{"formula": "inverse spinel Mg2TiO4", "sg": "Imma", "xc": "r2SCAN", "mean atomic volume [Å³ per atom]": 10.7}
{"formula": "In24 O72 Rh1 Si23", "sg": "No. 5", "xc": "r2SCAN", "mean atomic volume [Å³ per atom]": 13.4}